DFT-r2SCAN run on Pt2InGe in Pmmn finished: 5d orbital population per Pt atom (occupied states) = 9.0, Pt 5d-band center vs. E_F (occupied states) = -3.85 eV, 5s orbital population per In atom (occupied states) = 1.2, In 5s-band center vs. E_F (occupied states) = -5.90 eV, 5p orbital population per In atom (occupied states) = 1.9, In 5p-band center vs. E_F (occupied states) = -3.85 eV
DFT-r2SCAN run on Mg1 Zn3 in P6_3/mmc, No. 194 finished: 3d orbital population per Zn atom (occupied states) = 10, Zn 3d-band center vs. E_F (occupied states) = -7.94 eV
DFT-r2SCAN run on Al1 Nb6 Ta1 in Pm-3, No. 200 finished: 5d orbital population per Ta atom (occupied states) = 3.8, Ta 5d-band center vs. E_F (occupied states) = -1.83 eV, 4d orbital population per Nb atom (occupied states) = 4.3, Nb 4d-band center vs. E_F (occupied states) = -1.76 eV, 3p orbital population per Al atom (occupied states) = 2.3, Al 3p-band center vs. E_F (occupied states) = -2.30 eV
r²SCAN+rVV10 run on Bi1 Ga1 Ge2 in I-42d, No. 122 finished: 4s orbital population per Ga atom (occupied states) = 1.1, Ga 4s-band center vs. E_F (occupied states) = -7.29 eV, 4p orbital population per Ga atom (occupied states) = 2.1, Ga 4p-band center vs. E_F (occupied states) = -4.02 eV, 4s orbital population per Ge atom (occupied states) = 1.4, Ge 4s-band center vs. E_F (occupied states) = -8.81 eV